First-principles data

formula  symmetry  case  method  remark  result
SrNaHg$_2$  Fm-3m, #225  -  DFT (r2SCAN)  -  E$_f$ -0.40 eV per atom
InSbSe2Te  -  sheet, two layers, parallel, Te over a deeper Se  DFT (r2SCAN)  doubtful  ionization potential (IP) 5.89 eV
Cd2PCl  -  sheet, two layers, parallel, Cd over Cd  PBE+D3  doubtful  vacuum work function 4.56 eV
HfZrW$_2$N$_4$  P-3m1, #164  2 + 2 superlattice  DFT (PBE)  -  density of states within about 0.4 eV of the Fermi energy 0.311 states/eV per atom
LiAl$_3$  I4/mmm, #139  -  DFT (r2SCAN)  -  crystal density 2.286 g/cm3; average nearest-neighbor distance 2.822 angstrom; cell parameter a 4.008 angstrom; lattice parameter c 7.949 angstrom; mean Al–neighbor distance (12 nearest neighbors) 2.826 angstrom
SnMgSiGeN4  Cm  1 + 1 superlattice  HSE06@PBE  -  calculated band-gap energy 1.73 eV
Zr$_2$CN  P-6m2, #187  -  PET-MAD-S 1.6 (machine-learned potential)  -  E$_f$ -1.41 eV per atom
cubic perovskite BaGeO3  Pm-3m  -  r2SCAN+D3(BJ)  doubtful  density of states within about 0.4 eV of the Fermi energy 0.025 states/eV per atom